Crystal; Symmetry; System; Functional; CBM effective mass [m_0]
SnGe4Si7; Cm; uniaxially strained by +2.25% along [010], zero transverse strain; mBJ; 0.33
SnPbK2Br6; P4/mmm; P = 2 GPa; GGA-PBE; 0.12
Ag5FCl4; I4/mmm; using the Ag5FBr4 cell parameters; GGA-PBEsol; 0.29
HgCdMg2Te4; Cm; -0.75% (001) biaxial strain; GGA-PBEsol; 0.10
SnSi4C5; Cm; uniaxial [010] strain of -1%; GGA-PBEsol; 0.29
LuYO3; R-3c; -; GGA-PBEsol; 0.46
CdZn5Te6; C222; -; DFT-LDA; 0.05
ZnIn2S4 (zinc indium sulfide); I-4; -; r2SCAN+rVV10; 0.21